We ran DFT (LDA) on trigonal Sc2InN3 (scandium indium nitride) (P-3m1) (+1% uniaxial strain along [0001]) and found that its energy relative to the unstrained cell is 1.153 meV/atom and its uniaxial stress, positive in tension is 3.605 GPa.

When tetragonal TaAs (tantalum arsenide) (I4_1md) (+1.5% uniaxial strain along [001], other dimensions held) is calculated with HISS, the energy relative to the unstrained cell is 3.553 meV/atom and the uniaxial stress, positive in tension is 4.403 GPa.

We ran DFT-PBEsol on layered NbLiO2 (-3% uniaxial strain along [11-20]) and found that its energy relative to the unstrained cell is 11.53 meV/atom and its uniaxial stress, positive in tension is -13.34 GPa.

We ran DFT (LDA) on AuGaSe2 (P42/m) (+2% biaxial strain in the (110) plane, other dimensions held) (remark: doubtful: it relaxed to a cell whose proportions differ from the given one's by over 8%) and found that its energy relative to the unstrained cell is 2.927 meV/atom and its mean in-plane stress, positive in tension is 0.930 GPa.

When rhombohedral InGaZnO4 (indium gallium zinc oxide) (R3m) (+1.5% uniaxial strain along [1-100]) is calculated with DFT-PBEsol, the energy relative to the unstrained cell is 1.271 meV/atom and the uniaxial stress, positive in tension is 2.336 GPa.

We ran WC on alpha-GeTe (R3m) (+0.5% uniaxial strain along [1-100]) and found that its energy relative to the unstrained cell is 0.155 meV/atom and its uniaxial stress, positive in tension is 0.380 GPa.

When cubic Ti-Ir-Zn-Al compound TiIrZnAl (F-43m) (-2% uniaxial strain along [111]) is calculated with DFT-PBEsol, the energy relative to the unstrained cell is 5.841 meV/atom and the uniaxial stress, positive in tension is -6.494 GPa.

We ran PBEsol+U on 2H-YCuO2 (P63/mmc) (+1.6% uniaxial strain along [0001], other dimensions held) and found that its energy relative to the unstrained cell is 2.947 meV/atom and its uniaxial stress, positive in tension is 4.312 GPa.